Calculated properties

rhombohedral ZnGaInO4(11-20) surface [R3m, rhombohedral], 8.3 Å thick by LDA → ionization potential (IP) 6.46 eV
monoclinic Nb2LiNaBr12 [Pc, monoclinic], atomically thin sheet, 2-layer by LDA (remark: doubtful) → ionization potential (IP) 6.65 eV
GaSe, atomically thin sheet by GGA-PBE → ionization potential (IP) 5.57 eV
wurtzite ZnSe(10-10) surface [P6_3mc, hexagonal], 10.3 Å thick by LDA → ionization potential (IP) 5.70 eV [experiment: ZnSe (phase not stated): ionisation energy 6.82 eV (photothreshold)]
trigonal Cd2SrSb2(11-20) surface [P-3m1, trigonal], 4.7 Å thick by GGA-PBEsol → ionization potential (IP) 4.46 eV
LiSbO2 [P4mm], sheet, 4 layers by rev-vdW-DF2 (remark: doubtful) → ionization potential (IP) 4.90 eV
Sb4Se3Te3, S substituting for Te (site 3 of 3) in a sheet, 1 in 6 by GGA-PBEsol (remark: doubtful) → ionization potential (IP) 5.07 eV
Pt3SnS2Se6, atomically thin sheet by GGA-PBEsol (remark: doubtful) → ionization potential (IP) 5.72 eV